Computed values

BaGd2Se3 [No. 12], biaxially strained by +1.6% in the (100) plane by HSE => electronic DOS in a window of about ±0.4 eV centered on the Fermi energy 0.357 states/eV per atom, largest single-site spin moment (m_max) 7.168 μ_B, strain-induced change in total energy 4.344 meV per atom, average in-plane normal stress (+ tensile, − compressive) 1.519 GPa
Sr2CoGe [No. 160], uniaxial [0001] strain of +1% by HSE => calculated band gap 0.00 eV
Co5Ir [No. 123], ε_biax = -1.5% in the (001) plane, all other strains zero by GGA-PBEsol => electronic DOS in a window of about ±0.2 eV centered on the Fermi energy 1.267 states/eV per atom, spin polarisation in the vicinity of the Fermi level -37.19 %, largest single-site spin moment (m_max) 1.615 μ_B, average in-plane normal stress (+ tensile, − compressive) -9.530 GPa
BaCa3O4 [No. 221], with the lattice vectors of SrCa3O4 by DD-r2SCANH => calculated band gap 4.50 eV
fluorite-type cobalt disilicide [No. 225] by r²SCAN => elastic constant C44 101.1 GPa, Poisson's ratio (Hill) 0.327, longitudinal sound speed in the polycrystalline material 7.716 km s⁻¹, transverse sound velocity v_t of the polycrystalline aggregate 3.913 km s⁻¹, θ_D from elastic constants 562.6 K; vs measured: C44 = 84 GPa (single crystal, 298 K, ultrasonic), Debye temperature = 520 K (calorimetric, low-temperature specific heat)
Zn5SeTe4 [No. 119] by r²SCAN => hole effective mass m_h* harmonically averaged over directions 0.250 m₀, isotropic shear modulus μ (Hill approximation) 25.93 GPa, Hill-averaged Young's modulus 66.76 GPa, elastic constant C11 93.25 GPa, elastic constant C12 23.20 GPa
Pt5CuSi [No. 123], with the lattice vectors of Pt5AgSi by PET-OMat-S (machine-learned potential) => elastic constant C44 54.65 GPa, Poisson's ratio (Hill) 0.354, longitudinal sound speed in the polycrystalline material 3.865 km s⁻¹, transverse sound velocity v_t of the polycrystalline aggregate 1.835 km s⁻¹, θ_D from elastic constants 244.1 K
Ti2AlC MAX phase [No. 194] by vdW-DF-C09 => electronic DOS in a window of about ±0.2 eV centered on the Fermi energy 0.342 states/eV per atom